{"formula": "Bi1 Pt9 Y2", "sg": "P4/mmm", "xc": "r2SCAN", "enthalpy of formation [eV per atom]": -0.71}
{"formula": "Ga9 La2 Ru5", "sg": "I4/mmm", "xc": "r2SCAN", "enthalpy of formation [eV per atom]": -0.52}
{"formula": "Nb5 Pt2 Ti1", "sg": "P-4m2", "xc": "r2SCAN", "enthalpy of formation [eV per atom]": -0.52}
{"formula": "Cd1 Pd2 Yb2", "sg": "P4/mbm", "xc": "r2SCAN", "enthalpy of formation [eV per atom]": -0.75}
{"formula": "SrPdCuAl", "sg": "R3m", "xc": "r2SCAN", "enthalpy of formation [eV per atom]": -0.53}
{"formula": "Au12 Cu3 Mn1", "sg": "P4/mmm", "xc": "r2SCAN", "enthalpy of formation [eV per atom]": -0.07}
{"formula": "Pd1 V2", "sg": "P4/nmm", "xc": "r2SCAN", "enthalpy of formation [eV per atom]": -0.20}
{"formula": "C12H9BrN2", "sg": "P-1", "xc": "r²SCAN+rVV10", "enthalpy of formation [eV per atom]": -0.02}
{"formula": "Cu3 Sc2", "sg": "Fdd2", "xc": "r2SCAN", "enthalpy of formation [eV per atom]": -0.20}
{"formula": "Cl9 Cu2 Hg1 Rb3", "sg": "P-3m1", "xc": "r²SCAN+U+rVV10", "enthalpy of formation [eV per atom]": -1.35}
{"formula": "Cd1 Se1", "sg": "Pmmn", "experiment": "Cd1 Se1 (α, P63mc): formation enthalpy = -143.1 kJ/mol, or -0.74157 eV/atom (298 K)", "xc": "r²SCAN+rVV10", "enthalpy of formation [eV per atom]": -0.63}
{"formula": "As3 Ba8 Br4 P1", "sg": "R-3m", "xc": "r²SCAN+rVV10", "enthalpy of formation [eV per atom]": -1.88}
{"formula": "Co1 Cu2 Pt4", "sg": "Cmmm", "xc": "r2SCAN", "enthalpy of formation [eV per atom]": -0.08}
{"formula": "Gd2 O9 W2", "sg": "P-1", "experiment": "Gd2 O9 W2 (P21/c): formation enthalpy = -3795 kJ/mol (298 K)", "xc": "r2SCAN", "enthalpy of formation [eV per atom]": -2.96}
{"formula": "TlSe-type In₀.₅Ga₀.₅Se", "sg": "I4/mcm", "xc": "r²SCAN+rVV10", "enthalpy of formation [eV per atom]": -0.63}
{"formula": "In1 Mn3 Pt12", "sg": "P4/mmm", "xc": "r2SCAN", "enthalpy of formation [eV per atom]": -0.49}
{"formula": "Mo1 Sb2 Ti6", "sg": "P-62m", "xc": "r2SCAN", "enthalpy of formation [eV per atom]": -0.31}
{"formula": "Ag2 F6 Zr1", "sg": "C2/c", "xc": "r2SCAN", "enthalpy of formation [eV per atom]": -2.80}
{"formula": "Ni1 V3 Zr2", "sg": "R-3m", "xc": "r2SCAN", "enthalpy of formation [eV per atom]": -0.12}
{"formula": "Gd1 Hg1 Rb1 Te3", "sg": "Cmcm", "xc": "r²SCAN+rVV10", "enthalpy of formation [eV per atom]": -1.15}
{"formula": "Mn1 Rh1 Ru1 Sn1", "sg": "F-43m", "xc": "r2SCAN", "enthalpy of formation [eV per atom]": -0.40}
{"formula": "Ti2MnNiPd2Al2", "sg": "P-4m2", "xc": "r2SCAN", "enthalpy of formation [eV per atom]": -0.58}
{"formula": "H6 Pt1 Pu1", "sg": "R-3m", "xc": "r2SCAN", "enthalpy of formation [eV per atom]": -0.38}
{"formula": "Br4 Gd1 H2 Y1", "sg": "P-6m2", "xc": "r²SCAN+rVV10", "enthalpy of formation [eV per atom]": -1.75}